[ωB97M-V//ωB97X-D3(BJ)] the gas-phase dissociation GaH2(NiPr2) → GaH2 + NiPr2 (remark: not checked against measurements): bond dissociation energy at 0 K = 3.36 eV